Computed values

1. monoclinic HfO2 [P21/c], Mg on Hf's site next to Sc on Hf's site, charge -1: r2SCAN Hf Bader charge (one atom, 4.4 Å from the defect center) 2.64 e, Hf Bader charge (one atom, 4.5 Å from the defect center) 2.64 e